DFT results

Calculations on C substituting for N in orthorhombic Zn2AlO2N in Cmc2_1, no. 36 (in equilibrium with the phases into which the crystal would decompose) with r2SCAN with HSE06 band edges (remark: further charges may be stable) yield a formation energy with Fermi level at valence band top (charge +1) of 3.71 eV, a formation energy with Fermi level at valence band top (charge 0) of 4.85 eV and a formation energy with Fermi level at valence band top (charge -1) of 7.04 eV.
With DFT-r2SCAN, we obtain for the (111) surface of L12 HfAl3 in Pm-3m (ending in HfAl3 over HfAl3) a tensile surface stress averaged over directions of 2.9 N/m.
Calculations on interstitial H in Ag2Ti4O9 in C2/m with r2SCAN with HSE06 band edges yield a transition level above valence band (+1/0) of 2.54 eV and a transition level below conduction band (+1/0) of 0.63 eV.
With r2SCAN+rVV10, we obtain for a (130) slab of orthorhombic Rb2MnTe2 in Ibam, no. 72 (outermost layer Rb, subsurface a half-occupied layer of Te and RbTe) an outer atoms move out from slab middle (Rb) of -0.07 Å.
With DD-RSH-CAM, we obtain for Se vacancy in orthorhombic Sb2Se3 in Pnma (site 4c at 0.21 0.25 0.31) (remark: further charges may be stable) a transition level above valence band (+2/0) of 1.00 eV and a transition level below conduction band (+2/0) of 0.39 eV.
With r2SCAN with HSE06 band edges, we obtain for O on Te's site in CoGeTe in Pbca (in the growth that favours it most) a formation energy with Fermi level in mid gap of 3.09 eV.
In experiments on InP (F-43m), the formation enthalpy is -88.7 kJ/mol (298 K). Calculations on wurtzite InP in P6_3mc, no. 186 with r2SCAN+rVV10 yield an energy of formation of -0.35 eV/atom.
Calculations on N substituting for Se in antifluorite Na2Se with r2SCAN+rVV10 with HSE06 band edges yield a transition level above valence band (+2/+1) of 0.38 eV, a transition level below conduction band (+2/+1) of 2.67 eV, a transition level above valence band (+1/0) of 0.87 eV, a transition level below conduction band (+1/0) of 2.17 eV, a transition level above valence band (0/-1) of 2.33 eV and a transition level below conduction band (0/-1) of 0.72 eV.
With r2SCAN with HSE06 band edges, we obtain for a Sr-on-Ba antisite in orthorhombic Ba3Sr4O7 in Immm, no. 71 (site 2a at 0 0 0, in the growth that favours it most) (remark: Its formation energy is below zero at every Fermi level, so either the crystal takes up this defect in bulk, or a competing phase that would limit it isn't listed) a formation energy with Fermi level at valence band top (charge 0) of -0.35 eV.
Calculations on a (013) slab of orthorhombic DySI in Pmmn, no. 59 (outermost layer I, subsurface Dy, I, S, S and Dy) with r2SCAN+rVV10 yield an outer atoms move out from slab middle (I) of 0.05 Å.
Calculations on the (130) surface of NiPSe3 in C2/m (ending in 2 Se over Se) with r2SCAN+rVV10 yield a filled surface states above valence top of 0.17 eV, an empty surface states below conduction bottom of 0.61 eV and a tensile surface stress averaged over directions of 1.1 N/m.
With DFT-r2SCAN, we obtain for a (001) slab of double perovskite La2NiRuO6 (outermost layer 2 O, subsurface NiRu and, on the other side, outermost layer La2O2, subsurface 2 O) a mean surface energy of 1.52 J/m² and a mean tensile surface stress averaged over directions of 1.5 N/m.
With r2SCAN+rVV10, we obtain for a (010) slab of monoclinic Ba2GeSe2S2 in P2_1/m, no. 11 (outermost layer Se, subsurface Ba2GeS2, from the bulk band edges) an electron affinity of 3.43 eV.
With DFT-r2SCAN, we obtain for a (100) slab of monoclinic Be2Ge2AsP3 in C2, no. 5 (outermost layer a half-occupied layer of P, subsurface BeGe) an empty surface states below conduction bottom of 0.44 eV and a tensile surface stress averaged over directions of 0.8 N/m.
Calculations on F on O's site in Lu2O3 in Ia-3 with DD-RSH-CAM (remark: further charges may be stable) yield an emission width at 300 K (hole capture at charge 0) of 0.70 eV.
Calculations on the Sn vacancy in tetragonal Ag2BeSnS4 in I-4, no. 82 with r2SCAN with HSE06 band edges (remark: further charges may be stable) yield a transition level above valence band (+2/+1) of 0.49 eV, a transition level below conduction band (+2/+1) of 1.59 eV, a transition level above valence band (+1/-1) of 1.11 eV, a transition level below conduction band (+1/-1) of 0.97 eV, a transition level above valence band (-1/-2) of 1.36 eV and a transition level below conduction band (-1/-2) of 0.72 eV.